DFT results

Rb3AuGe4 (Pmmn) (temperature: 300) was studied in Boltzmann equation in r2SCAN, where its directionally averaged lattice thermal conductivity κ_L at 300 K from the r2SCAN phonon BTE equals 0.54 W m⁻¹ K⁻¹, its r2SCAN BTE phonon thermal conductivity κ_ph in the direction of poorest heat conduction at 300 K equals 0.36 W m⁻¹ K⁻¹, its κ_ph anisotropy ratio (max/min, 300 K, r2SCAN-BTE) equals 2.20, its mean ratio of phonon line width to phonon frequency at 300 K (DFT-BTE, r2SCAN) equals 6.30 % and its wave-like tunneling fraction of the lattice thermal conductivity at 300 K from the Boltzmann transport equation with r2SCAN equals 17.00 %.